BaSr$_{3}$Cu$_{4}$Sb$_{4}$ (C2/m) by BLYP (remark: doubtful: so small a gap may close between the k-points) -> calculated E$_{gap}$ 0.09 eV
Ta$_{2}$VRh (P4/mmm) by DFT (PBEsol) -> product of resistivity and electron mean free path, averaged over directions 9.566 10⁻¹⁶ Ω m², basal-plane ρλ 8.271 10⁻¹⁶ Ω m², ρλ along the c-axis 13.92 10⁻¹⁶ Ω m², Poisson's ratio from the Hill-averaged bulk and shear moduli 0.369, longitudinal sound speed in the polycrystalline material 4.823 km/s, shear sound speed (polycrystalline) 2.200 km/s
Sc2SeTe (R-3m) by SCAN -> enthalpy of formation -1.51 eV atom⁻¹
Al7PAs5Sb (R3m) by r2SCAN meta-GGA -> m$_{e}$* 0.33 m_e
BAl$_{3}$AsSb$_{3}$ (R3m) by PET-OMAD-S (machine-learned potential) (remark: without LO-TO splitting) -> highest optical phonon frequency at Γ 543 cm⁻¹
ScInWO$_{6}$ (P$\bar{3}$1c) by vdW-DF3-opt1 -> atomic volume 11.9 Å3/atom
In$_{3}$Al$_{2}$P$_{5}$ (I$\bar{4}$m2) by rVV10 -> hole effective mass (harmonic mean over directions) 0.205 m_e
Hg$_{7}$SeTe$_{6}$ (R3m) by PET-OMAD-S (machine-learned potential) -> B$_{0}$ 41 GPa